ωB97M-V//ωB97X-D3(BJ) run on gaseous InClI, name: chloroiodoindium finished: change in the cation's energy on relaxing from the neutral's geometry = -0.92 eV, change in the anion's energy on relaxing from the neutral's geometry = -0.64 eV
ωB97M-V//ωB97X-D3(BJ) run on gaseous Al(OiPr)2, name: diisopropoxoaluminium finished: change in the cation's energy on relaxing from the neutral's geometry (the cation is rearranged) = -1.35 eV, change in the anion's energy on relaxing from the neutral's geometry = -0.46 eV
ωB97M-V//ωB97X-D3(BJ) run on gaseous GeH3(NMe2), name: (dimethylamino)germane finished: change in the cation's energy on relaxing from the neutral's geometry = -0.59 eV
ωB97M-V//ωB97X-D3(BJ) run on gaseous AsH2(NEtMe), name: (ethylmethylamino)arsine (remark: the ion is at best metastable) finished: change in the cation's energy on relaxing from the neutral's geometry = -0.65 eV
ωB97M-V//ωB97X-D3(BJ) run on gaseous ZnCl(dmp), name: chloro(3-dimethylaminopropyl)zinc finished: change in the cation's energy on relaxing from the neutral's geometry = -0.77 eV
ωB97M-V//ωB97X-D3(BJ) run on gaseous AlCl2(dmae), name: dichloro(2-dimethylaminoethoxo)aluminium finished: change in the cation's energy on relaxing from the neutral's geometry = -0.58 eV
ωB97M-V//ωB97X-D3(BJ) run on gaseous PH2(NEt2), name: (diethylamino)phosphine finished: change in the cation's energy on relaxing from the neutral's geometry = -0.82 eV
ωB97M-V//ωB97X-D3(BJ) run on gaseous Mo(MeCp)(CO)2, name: dicarbonyl(methylcyclopentadienyl)molybdenum (remark: a ground state's spin is unsure; spin-contaminated) finished: change in the cation's energy on relaxing from the neutral's geometry = -0.31 eV
ωB97M-V//ωB97X-D3(BJ) run on gaseous VCl3(NCO), name: trichloro(isocyanato)vanadium finished: change in the cation's energy on relaxing from the neutral's geometry = -0.37 eV, change in the anion's energy on relaxing from the neutral's geometry = -0.60 eV
ωB97M-V//ωB97X-D3(BJ) run on gaseous GaMe2(NiPr2), name: (diisopropylamido)dimethylgallium finished: change in the cation's energy on relaxing from the neutral's geometry = -0.58 eV
ωB97M-V//ωB97X-D3(BJ) run on gaseous Hf(NMe2), name: (dimethylamido)hafnium finished: change in the cation's energy on relaxing from the neutral's geometry = -0.14 eV
ωB97M-V//ωB97X-D3(BJ) run on gaseous MoO(acac)2, name: bis(acetylacetonato)oxomolybdenum finished: change in the cation's energy on relaxing from the neutral's geometry = -0.42 eV
ωB97M-V//ωB97X-D3(BJ) run on gaseous Fe(CO)2(NO)2, name: dicarbonyldinitrosyliron (remark: spin-contaminated) finished: change in the cation's energy on relaxing from the neutral's geometry = -1.09 eV, change in the anion's energy on relaxing from the neutral's geometry = -0.78 eV
ωB97M-V//ωB97X-D3(BJ) run on gaseous TiCl3(OiPr), name: trichloro(isopropoxo)titanium (remark: the ion is at best metastable) finished: change in the cation's energy on relaxing from the neutral's geometry = -0.78 eV
ωB97M-V//ωB97X-D3(BJ) run on gaseous CuBr, name: copper monobromide finished: change in the cation's energy on relaxing from the neutral's geometry = 0.01 eV, change in the anion's energy on relaxing from the neutral's geometry = -0.05 eV
ωB97M-V//ωB97X-D3(BJ) run on gaseous Si2, name: disilicon finished: change in the cation's energy on relaxing from the neutral's geometry = -0.01 eV, change in the anion's energy on relaxing from the neutral's geometry = -0.03 eV